DFT results

crystalline Pt/a-Al₂O₃; r2SCAN meta-GGA (remark: a learned potential made the glass); Φm,vac (separated metal slab) 5.729 eV; unrelaxed W_sep 1.193 J m⁻²
Fm-3m NiSi2(111) on R-3m Sb2Te2Se(0001); r2SCAN+rVV10; shortest interfacial contact distance 2.83 Å; interface dipole (ID) 0.18 eV
AlAs/AlAs0.6875P0.3125 on GaAs(001); HSE06 + SOC; conduction-band edge of AlAs₀.₆₈₇₅P₀.₃₁₂₅ above that of AlAs -0.147 eV; valence-band edge of AlAs above that of AlAs₀.₆₈₇₅P₀.₃₁₂₅ 0.105 eV; calculated bandgap of AlAs 1.971 eV; calculated bandgap of AlAs₀.₆₈₇₅P₀.₃₁₂₅ 1.930 eV
Si with an a-Sc₀.₇Ga₀.₃O₁.₅ overlayer; r2SCAN with hybrid band edges (remark: a learned potential made the glass; this method failed its lab check); conduction-band edge of Sc₀.₇Ga₀.₃O₁.₅ above that of Si 1.054 eV; valence-band edge of Si above that of Sc₀.₇Ga₀.₃O₁.₅ 3.539 eV